ThPt₄Si [P6/mmm], (101̄2)-oriented surface
functional: PBEsol
surface energy: 1.60 J/m²

ordered LiIn₀.₅Al₀.₅ [Pmma], (010)-oriented surface
functional: r2SCAN
surface energy: 0.72 J/m²

Na₄GaAlTa₂O₁₀ [Pmc2₁], (110)-oriented surface
functional: r2SCAN
surface energy: 1.13 J/m²

Th₃As₄ [Pnma], (101)-oriented surface
functional: r2SCAN
surface energy: 0.96 J/m²